Simulation summary

Cu2CdGeSe2S2 (C2, #5) | DFT (r2SCAN) | ion-clamped dielectric constant (r²SCAN): 9.25
LaBi3Ti3O12 (Pc, #7) | DFT (r2SCAN) | ion-clamped dielectric constant (r²SCAN): 6.06
Cu2InGaS4 (I-42m) | DFT (r2SCAN) | ion-clamped dielectric constant (r²SCAN): 7.91
NaYP2O7 (P21, #4) | DFT (r2SCAN) | ion-clamped dielectric constant (r²SCAN): 2.51